| crystal | symmetry | system | lab value | theory | remark | result |
|---|---|---|---|---|---|---|
| rhombohedral NiPd | R-3m | - | - | PBEsol | doubtful | intraband plasma energy for polarisation parallel to the c axis 6.796 eV |
| BeCdSSe | R3m | - | - | PET-MAD-S 1.6+D3(BJ) (machine-learned potential) | - | formation enthalpy -0.87 eV per atom |
| monoclinic Ga4P3As | Cm | - | GaP0.75As0.25 (alloy, F-43m): band gap = 2.12 eV (300 K, indirect, single-crystal epitaxial film, optical measurement) | PW91 | - | calculated band gap 1.14 eV |
| MgGeNAs | P3m1 | - | - | HSE06 | - | calculated lowest direct bandgap 1.886 eV |
| TiSiO4 | Cmmm | - | - | PBE | doubtful | lowest zone-centre optic mode frequency (negative when imaginary) 25.77 1/cm; direction-averaged optical dielectric constant 5.748 |
| cubic K2PbCuI6 | Fm-3m | - | - | r2SCAN | - | formation enthalpy -1.00 eV per atom |
| B1 indium nitride | - | -0.75% biaxial strain in the (001) plane | unstrained InN (P63mc): density = 6.81 g/cm³ (298 K) | PBE | - | density 8.265 g cm⁻³; average nearest-neighbour interatomic distance 2.336 Å; d_min(N–first shell) 2.336 Å; d_max from N to its first coordination shell 2.370 Å; out-of-plane strain ε⊥ for the (001) orientation 0.695 % |
| tetragonal FePt2Li | P4/mmm | - | - | MACE-MPA-0 (machine-learned potential) | not the ground state | lowest zone-centre optic mode frequency (negative when imaginary) 103.5 1/cm |
| monoclinic Sc3AlN4 | P2_1/m | -1.2% biaxial strain in the (001) plane | - | r2SCAN | - | a 5.337 Å; unit-cell edge length b 3.076 Å; c 10.36 Å; density 4.315 g cm⁻³; average nearest-neighbour interatomic distance 2.156 Å; d_min(Al–first shell) 2.084 Å |
| monoclinic HfMoO5 | C2/m | -1.6% uniaxial strain along [100] | - | PBEsol | doubtful | unit-cell edge length b 7.677 Å; c 7.170 Å; density 5.910 g cm⁻³; d_min(Mo–first shell) 1.762 Å; d_max from Mo to its first coordination shell 2.024 Å; average transverse strain 1.403 % |
| GaP | R-3m | +1.5% biaxial strain in the (0001) plane, other dimensions held | unstrained GaP (zincblende, F-43m): smallest direct gap = 2.78 eV (300 K) | GW (G0W0@PBE) | - | calculated lowest direct bandgap 1.727 eV |
| monoclinic Ge7Si | C2/m | +0.5% biaxial strain in the (001) plane | - | PBEsol | - | cell volume per atom 22.7 Å³ per atom |
| CuAu-ordered AlGaAs2 | P-4m2 | +1% uniaxial strain along [100] | - | GW (G0W0@PBE) | - | calculated lowest direct bandgap 1.911 eV |
| trigonal CuZnS2 | P3m1 | - | - | PET-MAD-S 1.6 (machine-learned potential) | - | arithmetic mean of the Voigt and Reuss shear moduli 25.34 GPa; E_VRH 68.60 GPa; elastic stiffness coefficient c11 109.8 GPa; elastic stiffness coefficient c12 62.73 GPa; elastic stiffness coefficient c13 53.94 GPa; elastic stiffness coefficient c33 144.2 GPa |
| rock-salt BaTe | Fm-3m | -1.5% uniaxial strain along [111] | - | PBEsol | - | elastic strain energy 0.871 meV/atom; uniaxial stress (tension positive) -0.432 GPa |
| Hf5CN4 | R-3m | +1.5% biaxial strain in the (0001) plane | - | LDA | - | cell volume per atom 11.5 Å³ per atom |